DFT results

We ran r²SCAN on Pd2Sb (Cmc21, No. 36) and found that its unscreened plasma energy of free electrons is 3.15 eV, its least unscreened plasma energy over polarisations is 2.96 eV, its lowest plasmon is 14.15 eV, its plasmonic quality −ε1/ε2 at 633 nm is 0.36, its sunlight absorbed by an opaque piece is 39 % and its daylight through a 10 nm film is 27 %.